Computed values

crystal & symmetry & system & functional & remark & result & expt. \\
\hline
FrAu₂CuSe₂ & C2/m, #12 & +1% axial strain in the [010] direction & DSH & - & calculated band gap E_g 3.03 eV & - \\
P2O2S & P-3m1 & - & r2SCAN & - & enthalpy of formation -0.56 eV per atom & - \\
In₂AlBP₄ & I4̄2m, #121 & - & r2SCAN & - & average volume per atom 20.3 Å^3/atom & - \\
germanium(IV) bromide & I4̄2m, #121 & - & rev-vdW-DF2 & - & calculated minimum direct band gap 2.649 eV & - \\
zirconium orthosilicate & I4̄m2, #119 & - & HSE06+BSE & - & binding energy of the lowest zero-momentum exciton 0.710 eV; optical gap (lowest bright exciton) 4.510 eV; refractive index at 589 nm including excitonic effects 1.983 & ZrSiO4 (zircon, I41/amd): refractive index 1.923 (white light) \\
3R-molybdenum disulphide & R3m, #160 & strained +3.6% in shear between [11̄00] and [0001] & r2SCAN+D3(BJ) & - & lowest ω_opt(Γ) (< 0 if imaginary) 287.8 cm⁻¹ & - \\
Al₆PAs₄Sb & P3m1, #156 & - & HISS & - & average electron effective mass 0.37 m_e & - \\
HgZn₂SeTe₂ & Imm2, #44 & -0.5% axial strain in the [010] direction & PET-MAD-S 1.6+D3(BJ) (machine-learned potential) & - & average volume per atom 28.1 Å^3/atom & - \\
HgZnSeTe & P3m1, #156 & - & PBEsol0+SOC & doubtful: the cell isn't fully relaxed & calculated band gap E_g 0.47 eV & - \\
AgIr₂Cu & P4/mmm, #123 & - & HSE06 & - & lowest ω_opt(Γ) (< 0 if imaginary) 61.91 cm⁻¹ & - \\
Mo₂RhPt & P4/mmm, #123 & - & vdW-DF2 & - & enthalpy of formation -0.20 eV per atom & - \\
Sr₄Sc₄In₃Ga & I4mm, #107 & +1% axial strain in the [110] direction & PET-OMat-S (machine-learned potential) & - & energy relative to the unstrained structure 0.668 meV atom⁻¹; tension-positive uniaxial stress 0.622 GPa & - \\
Hf₃Ag & P4/mmm, #123 & - & HSE12s & - & DOS near E_F (about ±0.2 eV) 0.608 states/eV per atom; isotropic shear modulus μ (Hill approximation) 56.83 GPa; Hill-averaged Young's modulus 144.8 GPa; elastic stiffness constant C11 194.4 GPa; elastic stiffness constant C12 50.02 GPa; elastic stiffness constant C13 79.35 GPa & - \\
K3Ta2SbO9 & P-3m1 & - & PBEsol & - & average electron effective mass 0.84 m_e & - \\
Pd7In & I4/mmm & +3% uniaxial strain along [100] & GFN1-xTB (tight binding) & - & average volume per atom 16.0 Å^3/atom & - \\
SrNiCu₂ & R3m, #160 & - & LDA & - & calculated band gap E_g 0.00 eV & - \\